{"formula": "(10-10) hexagonal Ca3PdIn3Sn2 surface", "sg": "No. 189", "case": "19.6 Å thin film", "xc": "DFT-r2SCAN", "work function [eV]": 3.48}
{"formula": "(010) orthorhombic HfRhSi surface", "sg": "No. 62", "case": "7.8 Å thin film", "xc": "MS0", "work function [eV]": 4.39}